At the RPBE//rev-vdW-DF2 level, the reaction of adsorbed cyclo[CCH(O)CHCHCHCH] with adsorbed O to adsorbed cyclo[CCCH(O)CHCHCH] and OH on Rh(211) (remark: not checked against measurements) shows a ΔE_rxn (species adsorbed separately) of -0.31 eV.
According to rev-vdW-DF2, the decomposition of surface-bound CHC(O)CH2O to surface-bound CHC(O)CHO and hydrogen adatom on Cu(111) (remark: not checked against measurements) has a ΔE_rxn (species adsorbed separately) of 0.27 eV.
At the rev-vdW-DF2//r2SCAN+rVV10 level, the reaction Cl* + H* → HCl(g) (recombinative desorption) at the two atoms of one dimer (Si-Cl and Ge-H) on Si(001)-(2×1):H surface, apart from the reacting sites (2.36 nm² surface cell) (remark: not checked against measurements) shows a reaction energy to the separated products of 2.38 eV.
At the RPBE//rev-vdW-DF2 level, HF(ads) → F(ads) + H(ads) on Ru(0001) with 9.8 F atoms per nm² preadsorbed (surface cell area 1.02 nm²) (remark: not checked against measurements; an adsorbed state may be short-lived) shows a ΔE_rxn (species adsorbed separately) of 0.59 eV.
At the RPBE//rev-vdW-DF2 level, the surface reaction COH_ads → OH_ads + C_ads over Mo(321) (remark: not checked against measurements) shows a ΔE_rxn (species adsorbed separately) of -1.79 eV.
At the r2SCAN+rVV10//rev-vdW-DF2 level, Ru(CH3C(CH2)C(CH2)CH2)* → Ru* + CH3C(CH2)C(CH2)CH2* on the Al-terminated RuAl(100) surface (remark: this method puts whole depositions too far uphill) shows a ΔE_rxn (species adsorbed separately) of 0.84 eV.
At the RPBE//r2SCAN+rVV10 level, the reaction O-H* + ZrCp(NMe2)3 → O-Zr(C5H5)(NMe2)2* + HNMe2 (first ligand exchange) on hydroxylated wurtzite ZnO(0001) surface with a bridging OH density of 5.6 nm⁻² (1.08 nm² surface cell) (remark: not checked against measurements; other bonds change too; the polar slab has an unscreened field) shows an overall reaction energy, from separated reactants to separated products of -0.28 eV, an energy of the adsorbed products relative to the separated reactants, before desorption of 0.51 eV and an E_des of the gaseous product of -0.79 eV.
According to RPBE//rev-vdW-DF2, Al(N(CH3)2)2Br* → Al(N(CH3)2)2* + Br* on the Al/Sc-terminated Al3Sc(111) surface (remark: this method puts whole depositions too far uphill) has a ΔE_rxn (species adsorbed separately) of -0.31 eV.
According to HSE06-D3(BJ)//r2SCAN+rVV10, the reaction O-H* + SiH4 → O-SiH3* + H2 on amorphous Si2N2O with 1.7 NH2, 3.4 OH and 3.4 NH per nm² (1.18 nm² cell) (remark: not checked against measurements; its edge-sharing tetrahedra may be unusually reactive; one patch of a glass that a learned potential made; the slab has a lower form) has an energy of the separated products relative to the separated reactants of -1.00 eV.
At the rev-vdW-DF2 level, the reaction Ti(NH3)CpCl2* → TiCpCl2* + NH3* on N/Ti-terminated TiN(100) (remark: this method puts whole depositions too far uphill) shows a ΔE_rxn (species adsorbed separately) of -0.92 eV.
According to rev-vdW-DF2, the surface reaction Al(N(CH3)2)Cl(ads) → AlCl(ads) + N(CH3)2(ads) on NiAl(110) with Al/Ni termination (remark: this method puts whole depositions too far uphill) has a ΔE_rxn (species adsorbed separately) of 0.89 eV.
According to HSE06-D3(BJ)//r2SCAN+rVV10, the reaction O-H* + Hf(NMe2)4 → O-Hf(NMe2)3* + HNMe2 (Hf(NMe2)4 = tetrakis(dimethylamido)hafnium) at a full inhibitor layer of trimethoxy(propyl)silane (bound by Si(nPr)(OMe)3 + H* → SiC5H13O2* + CH4O; 2.0 per nm²) on amorphous TiO2 with 4.1 OH/nm² (1.46 nm² supercell) (remark: not checked against measurements; one patch of a glass that a learned potential made; other bonds change too) has a ΔE_rxn (separated reactants → adsorbed products) of -1.67 eV and an energy of the separated products relative to the separated reactants of -1.03 eV.
At the rev-vdW-DF2//r2SCAN+rVV10 level, the reaction SnH2* → SnH* + H* (decomposition of an adsorbed fragment; the group's H moves to a surface Si atom that is bonded to its site) bridging neighbouring atoms of two dimers in one row (Si and Si) on otherwise clean silicon (001)-(2×1) surface (2.36 nm² surface cell) (remark: not checked against measurements; a state with two lone dangling bonds may have a lower, spin-polarized form) shows a reaction energy ΔE of -0.67 eV.
According to rev-vdW-DF2, the reaction SiF2CH3* → CH3* + SiF2* on Si-terminated NbSi2(10-12) (remark: not checked against measurements) has a ΔE_rxn (species adsorbed separately) of -0.03 eV.
According to r2SCAN+rVV10//rev-vdW-DF2, the reaction Ta((CH3)3CN)(N(CH3)2)* → Ta((CH3)3CN)* + N(CH3)2* on Si-terminated TaSi2(10-12) (remark: this method puts whole depositions too far uphill) has a ΔE_rxn (species adsorbed separately) of 0.22 eV.
At the r2SCAN+rVV10//rev-vdW-DF2 level, the surface reaction Al(CH3CH(CH2)CH3)(acac)(ads) → Al(acac)(ads) + CH3CH(CH2)CH3(ads) on the Al/Rh termination of RhAl(110) (acac: acetylacetonate) (remark: this method puts whole depositions too far uphill) shows a ΔE_rxn (species adsorbed separately) of 0.33 eV.
According to rev-vdW-DF2//r2SCAN+rVV10, the reaction [C2H3O2]* + Ru(acac)3 → acac* + [C2H3O2]Ru(acac)2 (Ru(acac)3 = tris(acetylacetonato)ruthenium) at a full inhibitor layer of acetic acid (bound by AcOH + OH* → C2H3O2* + H2O; 3.4 per nm²) on amorphous SiO2 with 4.1 OH/nm² (1.45 nm² supercell) (remark: not checked against measurements; one patch of a glass that a learned potential made; the slab has a lower form) has a ΔE_rxn (separated reactants → adsorbed products) of 1.04 eV and an energy of the separated products relative to the separated reactants of 0.69 eV.
At the rev-vdW-DF2 level, SiH3SiH(ads) → SiH3(ads) + SiH(ads) on Si-terminated t-MoSi2(112) (remark: not checked against measurements; the surface itself rearranges) shows a ΔE_rxn (species adsorbed separately) of -0.31 eV.
According to optB88-vdW//rev-vdW-DF2, the reaction MoH2(Cp)* → MoH2* + (Cp)* on Mo/N-terminated β-Mo2N(001) (remark: this method puts whole depositions too far uphill) has a ΔE_rxn (species adsorbed separately) of 0.59 eV.
According to rev-vdW-DF2, the decomposition of surface-bound NH2NH to surface-bound NH2N and hydrogen adatom on Ir(111) (remark: not checked against measurements) has a ΔE_rxn (species adsorbed separately) of 0.21 eV.
According to HSE06-D3(BJ)//r2SCAN+rVV10, the reaction [C2H5O]* + HfCl4 → Cl* + [C2H5O]HfCl3 at a full inhibitor layer of ethanol (bound by EtOH + OH* → C2H5O* + H2O; 4.7 per nm²) on amorphous Ta2O5 with 4.7 OH per nm² (1.27 nm² cell) (remark: not checked against measurements; one patch of a glass that a learned potential made; the slab has a lower form) has an energy of the separated products relative to the separated reactants of 0.05 eV.
According to rev-vdW-DF2, the surface reaction Al(C2H5)3I* → Al(C2H5)3* + I* on the Al-terminated γ-TiAl(110) surface (remark: this method puts whole depositions too far uphill) has a ΔE_rxn (species adsorbed separately) of -0.20 eV.
According to RPBE//rev-vdW-DF2, cyclo[CH(SiH)CHCHCHCH]* ⟶ cyclo[CH(Si)CHCHCHCH]* + H* on Mo3Si(110) with Si termination (remark: not checked against measurements) has a ΔE_rxn (species adsorbed separately) of 0.38 eV.
At the RPBE//r2SCAN+rVV10 level, the etch step (*N)SiF3 + H2O(g) + H2O(g) → *NH + H2O(g) + SiF3(OH)(g) (H2O breaking the last Si-N back bond, with a second H2O as the proton's relay; once the site has reacted with 2 HF; the site also has a dative bond) on (0001) surface of β-Si3N4 with 6.0 NH2 nm⁻² and 6.0 NH nm⁻² (1.50 nm² surface cell) (remark: not checked against measurements; other bonds change too; the reference surface relaxed to a lower form) shows a net reaction energy including product desorption, relative to the separated reactants of -0.70 eV.
At the r2SCAN+rVV10 level, the etch step *Al + *NH2 + HF(g) + HF(g) → *Al-F + HF(g) + NH3(g) (HF turning NH2 into NH3, with a second HF as the proton's relay) on (10-10) surface of AlN with one NH2 bonded to each outermost aluminum atom and one H to each outermost nitrogen atom (0.93 nm² surface cell) (remark: not checked against measurements) shows an energy of the separated products relative to the separated reactants of -1.44 eV, a reaction energy before product desorption (relative to isolated reactants) of -1.58 eV and an energy cost of releasing both volatile products from the surface into the gas phase of 0.14 eV.
At the r2SCAN+rVV10 level, the reaction MoO2Cl2 → MoOCl2* + O* (dissociative adsorption) on clean Al(111) (1.10 nm² surface cell) (remark: not checked against measurements) shows an energy change from the separated reactants to the product, at the best site located of -3.88 eV.
According to rev-vdW-DF2, the elementary step *Si2H6 → *SiH3SiH2 + *H on the Si/Ti-terminated (131) facet of TiSi2 (C54 structure, a < b < c) (remark: not checked against measurements; an adsorbate has partly split) has a ΔE_rxn (species adsorbed separately) of -0.63 eV.
According to optB88-vdW//rev-vdW-DF2, the reaction SiF2CH3* → CH3* + SiF2* on Co/Si-terminated CoSi(100) (remark: not checked against measurements) has a ΔE_rxn (species adsorbed separately) of 0.39 eV.
According to HSE06-D3(BJ)//r2SCAN+rVV10, the reaction O-H* + MoCl5 → O-MoCl4* + HCl at a full inhibitor layer of trimethoxy(propyl)silane (bound by Si(nPr)(OMe)3 + H* → SiC5H13O2* + CH4O; 2.5 per nm²), less one molecule per cell, on amorphous HfO2 with 6.7 OH/nm² (1.19 nm² supercell) (remark: not checked against measurements; one patch of a glass that a learned potential made) has a ΔE_rxn (separated reactants → adsorbed products) of -2.13 eV.
At the RPBE//rev-vdW-DF2 level, SiHCl2* -> SiCl2* + H* on IrSi(011) with Si termination, in the b < a < c setting (remark: not checked against measurements) shows a ΔE_rxn (species adsorbed separately) of -0.27 eV.
According to rev-vdW-DF2, the reaction cyclo[CH2CH2CHCHCH]* → CpH* + H* on Sc/Si-terminated ScSi(010) (axes c < a < b) (remark: not checked against measurements) has a ΔE_rxn (species adsorbed separately) of 0.08 eV.
At the r2SCAN+rVV10//rev-vdW-DF2 level, the reaction CN* → C* + N* on Si-terminated CoSi2(111) (remark: not checked against measurements; the surface itself rearranges) shows a ΔE_rxn (species adsorbed separately) of 1.58 eV.